hexagonal Co (space group No. 194), surface step with line direction [0001] on the (10-10) plane, (3-1-20) vicinal slab, no reconstruction, step height 1 layer, terrace width 6.1 Å, short first interlayer spacing on the terrace, lowest-energy step-edge termination (PBEsol), minimum coordination number 7 at Co / PBEsol (remark: such dipoles came out smaller than the few measured ones) / step-edge dipole p<sub>step</sub> per unit cell along the step (positive if the work function drops): 0.179 D